| Crystal | Symmetry | System | Functional | Average volume per atom [Å³ per atom] |
|---|---|---|---|---|
| Al4P3As | P-4m2 | -0.8% uniaxial strain along [100] | revTPSS | 21 |
| hexagonal BiFeV | P63/mmc, no. 194 | - | PET-OMat-S (machine-learned potential) | 16 |